First-principles data

one selenium atom on free-standing single-layer hexagonal BN containing a single boron vacancy / r²SCAN+rVV10 (remark: only between two bound sites, not for getting free; leaving the opening costs more) / zero-point correction to the barrier to pass through the sheet from where it lands: -0.01 eV
single H atom on pristine freestanding graphene / r²SCAN+rVV10 (remark: the atom probably desorbs more easily than it passes) / zero-point correction to the barrier to pass through the sheet from where it lands: -0.12 eV
one silicon atom on free-standing single-layer hexagonal BN containing a single nitrogen vacancy, the relaxed defect's two sides differ, and one is called the upper / r²SCAN+rVV10 (remark: only between two bound sites, not for getting free; leaving the opening costs more) / zero-point correction to the barrier to pass through the sheet from where it lands (from above): 0.01 eV
one nitrogen atom on free-standing single-layer hexagonal BN containing a single boron vacancy / r²SCAN+rVV10 (remark: only between two bound sites, not for getting free; leaving the opening costs more; changing places with one of the sheet's atoms may be far easier) / zero-point correction to the barrier to pass through the sheet from where it lands: -0.01 eV